BEEF-vdW gives a neutral Rh-on-Sb antisite (site 2 of 3) in Sr2Rh3AgSb4 (P-4m2) (30-atom cell, from the pure elements) (remark: doubtful: it includes the strain energy of another functional's geometry) an E_f of 0.96 eV. HSE06 gives a (10-10)-oriented film of KCoCl3 (thickness ≈ 12 Å, indices referred to the ordered cell) (remark: doubtful) a calculated VBM–CBM gap of 3.73 eV. r2SCAN+SOC gives AgCuZn2 (I-4m2) a cell volume per atom of 14.1 Å³/atom. r2SCAN predicts that the (11-20) surface of ilmenite NiTiO3 (R-3) (10.0 Å film) (remark: not the ground state) has an ionization potential of 6.52 eV. HSE06 gives a neutral P vacancy in RbPS3 (Immm) (40-atom cell, from the pure elements) an E_f of 2.23 eV. LDA gives a Zn-on-Ga substitution (ZnGa) (6-fold site) in Ca2Ga2O5 (Ima2) (1 out of 8) a calculated largest spacing between adjacent energy levels near the Fermi level of 2.367 eV and a calculated gap between the highest occupied and lowest unoccupied levels of 0.000 eV. MVS gives an As-on-P substitution (AsP) in copper thiophosphate (I-42m) (1 out of 4) a median energy of optical excitations of 4.367 eV. r2SCAN gives a neutral missing N atom (Va_N) in Ta2NbV3N6 (P-6) (36-atom supercell, elemental reference states) an E_f of 3.60 eV. HSE06 predicts that a two-dimensional (2D) nanosheet of cadmium iodide has a conduction band minimum below the vacuum level of 3.56 eV. r2SCAN gives MgPt2Al2 (Pmmn) a cell volume per atom of 16.6 Å³/atom. r2SCAN predicts that the Cu8Si(101) surface (I4/mmm) (13.1 Å thin film) has a surface energy γ of 1.71 J m-2. BEEF-vdW predicts that a neutral Ba vacancy (site 2 of 2) in Ba2NiP (R3m) (28-atom cell, from the pure elements) (remark: doubtful: it includes the strain energy of another functional's geometry) has an E_f of 1.61 eV. PBEsol gives an In-on-Ga substitution (In_Ga) in VCrFeGa (F-43m) (1 out of 8) (remark: doubtful) a density of electronic states g(E) within roughly 0.4 eV on either side of the Fermi level of 0.739 states/eV per atom, a spin polarization P close to the Fermi level of -66.21 %, a total spin moment ms of the cell of 15.5 μB and a largest local spin magnetic moment μ_spin of 1.635 μB. HSE12 predicts that the (010) surface of Pd3Te2 (Ibam) (5.5 Å film) has a density of electronic states g(E) within roughly 0.2 eV on either side of the Fermi level of 0.477 states/eV per atom. PBEsol gives the calcium nitride(10-10) surface (R-3c) (7.1 Å thin film) a surface energy γ of 0.87 J m-2. PBEsol+D3 predicts that the tin(0001) surface (P6_3/mmc) (22.7 Å layer with hydrogen surface passivation) has a density of electronic states g(E) within roughly 0.2 eV on either side of the Fermi level of 0.025 states/eV per atom. r2SCAN+D3(BJ) predicts that a neutral Zr antisite on the Ta site (ZrTa) in ZrTaNb2 (P4/mmm) (32-atom supercell, elemental reference states) has an E_f of 0.32 eV. r2SCAN gives the W4Mo4Cr(100) surface (Fmmm) (8.8 Å thin film) a surface energy γ of 3.24 J m-2. SOGGA predicts that a Ge-on-C substitution (GeC) in lanthanum platinum borocarbide (I4/mmm) (1 out of 5) has a density of electronic states g(E) within roughly 0.4 eV on either side of the Fermi level of 0.380 states/eV per atom. LDA predicts that the Ni5GeAs2(001) surface (Immm) (11.2 Å thin film) has a WF of 5.00 eV. r2SCAN+SOC predicts that the Ti2HfMoC4(010) surface (C2/m) (4.6 Å thin film) has a WF of 3.96 eV. HSE06 predicts that a Sc-on-Cu substitution (ScCu) (site 1 of 2) in famatinite-type Cu3AsSe4 (1 out of 12) has a density of electronic states g(E) within roughly 0.4 eV on either side of the Fermi level of 0.196 states/eV per atom. rVV10 predicts that P substituting for S (next to 3 Ta) in Ta2Sn3S2Se8 (P3m1) (1 in 6) has a density of electronic states g(E) within roughly 0.4 eV on either side of the Fermi level of 0.342 states/eV per atom. PBEsol predicts that a neutral missing P atom (VP) in LaZnPS (R-3m) (32-atom supercell, elemental reference states) has an E_f of 2.54 eV.